Simulation summary

alpha-Al2O3 (space group R-3c), N_O-Si_Al associate, in its lowest form at each charge by DFT-HSE06 (remark: the supercell may bias an open shell's anisotropy; not checked against measurements) → defect level E(+1/0) − Ev, hydrostatic strain with ΔV/V₀ = -1.5% 2.231 eV, defect level E(+1/0) − Ev, hydrostatic strain with ΔV/V₀ = +1.5% 2.260 eV, Fermi level above EV at which the stable charge state changes between +1 and 0, with -2% biaxial strain in the (001) plane 2.167 eV, Fermi level above EV at which the stable charge state changes between +1 and 0, with +2% biaxial strain in the (001) plane 2.128 eV, ε(+1/0) − E_VBM for the lowest-energy orientation under [100] uniaxial stress at -1% strain 2.231 eV, ε(+1/0) − E_VBM for the lowest-energy orientation under [100] uniaxial stress at +1% strain 2.230 eV